ordered W₀.₅Mo₀.₅S₁.₅Te₀.₅ (P3m1, No. 156), neutral antisite Mo on the W sublattice (Mo_W), 24-atom cell, chemical potentials of the pure elements by PET-OMat-S+D3(BJ) (machine-learned potential) => defect formation energy -0.42 eV
MoPt2-type VPt₂, (001) face, 4.2 Å thick by WC => density of states within about 0.2 eV of the Fermi energy 1.880 states/eV per atom
Ga4Se3S (P3m1), Al substituting for Ga (site 1 of 4), 1 in 16 by PBE+D3(BJ) (remark: doubtful) => substitution energy E_sub -0.22 eV
Na₂TiMoO₆ (R3, No. 146) by revPBE => effective mass of electrons 1.13 m_e
ordered WS₁.₂₅Se₀.₇₅ (P3m1, No. 156), neutral Se vacancy defect (v_Se) (site 2 of 3), 36-atom cell, chemical potentials of the pure elements by r2SCAN meta-GGA (remark: doubtful: it includes the strain energy of another functional's geometry) => defect formation energy 2.54 eV
CdNiO₂ (P3m1, No. 156), (11-20) face, 4.9 Å thick by DFT (PBE) => magnetic moment 0.50 μB per atom
Li₉Bi₂Sb (Immm, No. 71), (001) face, 21.0 Å thick by r2SCAN meta-GGA => calculated VBM–CBM gap 0.99 eV
tantalum carbide (P6₃mc, No. 186) by r2SCAN meta-GGA => density of states within about 0.4 eV of the Fermi energy 0.336 states/eV per atom
SnSSe (R3m, No. 160) by DFT (PBEsol) => lattice parameter a 7.489 angstrom, c-axis lattice parameter 18.29 angstrom
ordered Al₀.₂₅In₀.₅Ga₀.₂₅P₀.₇₅As₀.₂₅ (P1, No. 1) by r2SCAN+rVV10 (remark: doubtful: it includes the strain energy of another functional's geometry) => enthalpy of formation -0.45 eV atom⁻¹
ordered Si₀.₅Ge₀.₂₅Sn₀.₂₅ (P3m1, No. 156), (11-20) face, 8.2 Å film with H-terminated surfaces by DFT (PBEsol) => electron affinity (EA) 3.43 eV
CaMgMn₃O₈ (Cm, No. 8) by r2SCAN meta-GGA => enthalpy of formation -2.45 eV atom⁻¹